Computed values

BEEF-vdW run on Pd6AuIn8 (10-11) surface (R-3), 12.5 Å thin film (remark: doubtful: it includes the strain energy of another functional's geometry) finished: surface energy γ = 0.9 J m-2
PET-MAD-S 1.6 (machine-learned potential) run on Y5Sn3 (101) surface (I4/mcm), 10.8 Å thin film finished: surface energy γ = 1.0 J m-2
DFT-r2SCAN run on Co3Pt4Cu (110) surface (P4/mmm), 7.6 Å thin film finished: surface energy γ = 2.1 J m-2
DFT-r2SCAN run on AgCdInSe3 (010) surface (Cm), 4.3 Å thin film finished: surface energy γ = 0.3 J m-2
vdW-DF run on MgRh2Ni (I-4m2), (100) surface, 5.6 Å film (remark: doubtful: it includes the strain energy of another functional's geometry) finished: surface energy γ = 1.7 J m-2
rMS-RPBEl run on Sc6PtCu5 (010) surface (Cmmm), 6.8 Å thin film (remark: doubtful: it includes the strain energy of another functional's geometry) finished: surface energy γ = 1.4 J m-2
DFT-r2SCAN run on Pt7Ag5 (C2/m), (001) surface, 13.7 Å film finished: surface energy γ = 1.3 J m-2
DFT-r2SCAN run on ordered Ta0.875Nb0.125 (100) surface (I4/mmm), 11.6 Å thin film finished: surface energy γ = 2.5 J m-2
SevenNet-0 (machine-learned potential) run on BaSc2S3 (11-20) surface (P-3m1), 9.5 Å thin film finished: surface energy γ = 0.5 J m-2
SevenNet-0 (machine-learned potential) run on Ce4N2Se3 (C2/c), (010) surface, 9.9 Å film finished: surface energy γ = 0.7 J m-2
DFT-r2SCAN run on Mg2Ir2Al (100) surface (Immm), 3.9 Å thin film finished: surface energy γ = 1.9 J m-2
DFT-r2SCAN run on Ba2MgH6 (111) surface (Fm-3m), 9.2 Å thin film finished: surface energy γ = 0.3 J m-2
DFT-PBEsol run on Co2Ni2GeSi3 (Fmm2), (110) surface, 8.8 Å film finished: surface energy γ = 1.4 J m-2
DFT-PBEsol run on Y4AsTe3 (100) surface (I4/mmm), 9.0 Å thin film finished: surface energy γ = 0.5 J m-2
DFT-r2SCAN run on Mg2B (100) surface (C2/m), 10.8 Å thin film finished: surface energy γ = 1.1 J m-2
N12 run on Ba2Ag (101) surface (I4/mmm), 11.7 Å thin film (remark: doubtful: it includes the strain energy of another functional's geometry) finished: surface energy γ = 0.6 J m-2
DFT-PBEsol run on MgSc2Ni (110) surface (P4/mmm), 9.0 Å thin film finished: surface energy γ = 1.2 J m-2
DFT-PBEsol run on MoSi2O6 (C2/c), (001) surface, 7.3 Å film finished: surface energy γ = 2.0 J m-2
DFT-PBEsol run on La3Zn2Ga (Cmmm), (100) surface, 5.2 Å film finished: surface energy γ = 0.9 J m-2
DFT-HSE06 run on ordered Cs0.5Rb0.5CdP (11-20) surface (P-3m1), 11.0 Å thin film finished: surface energy γ = 0.4 J m-2
DFT-PBEsol run on Ir5ZnAl4 (110) surface (P4/mmm), 8.4 Å thin film finished: surface energy γ = 2.4 J m-2
DFT-r2SCAN run on Lu3Ru2Ge3 (Cmcm), (110) surface, 7.8 Å film finished: surface energy γ = 1.9 J m-2
TM run on phenacite-type Ge3N4 (0001) surface, 7.7 Å thin film (remark: doubtful: it includes the strain energy of another functional's geometry) finished: surface energy γ = 2.2 J m-2
SevenNet-l3i5 (machine-learned potential) run on RbNaMgO2 (001) surface (C2/c), 6.9 Å thin film finished: surface energy γ = 0.6 J m-2
DFT-HSE06 run on AgBiF4 (110) surface (I4_1md), 10.8 Å thin film (remark: doubtful: it includes the strain energy of another functional's geometry) finished: surface energy γ = 0.2 J m-2
DFT-HSE06 run on Fe3N2 (001) surface (Pnma), 5.5 Å thin film (remark: doubtful: it includes the strain energy of another functional's geometry) finished: surface energy γ = 1.6 J m-2
r2SCAN+rVV10 run on MgCuP (10-10) surface (P6_3mc), 13.7 Å thin film finished: surface energy γ = 1.5 J m-2
DFT (LDA) run on NiCu4Al5 (101) surface (P4/mmm), 5.8 Å thin film (remark: doubtful: it includes the strain energy of another functional's geometry) finished: surface energy γ = 1.8 J m-2
DFT-HSE06 run on ZrInSn (001) surface (Cmcm), 4.2 Å thin film (remark: doubtful: it includes the strain energy of another functional's geometry) finished: surface energy γ = 1.1 J m-2
r2SCAN+rVV10 run on InGaWO6 (100) surface (P-42_1m), 9.4 Å thin film finished: surface energy γ = 1.3 J m-2
DFT-HSE06 run on Zr5C4 (10-11) surface (R-3m), 8.6 Å thin film (remark: doubtful: it includes the strain energy of another functional's geometry) finished: surface energy γ = 3.3 J m-2
DFT-PBEsol run on Mg5In (10-10) surface (R32), 6.3 Å thin film finished: surface energy γ = 0.8 J m-2